{"formula": "spinel ZnCr2Se4", "xc": "vdW-DF3-opt2", "calculated band gap [eV]": 0.00, "observed": "optical gap = 1.28 eV (spinel, absorption edge)"}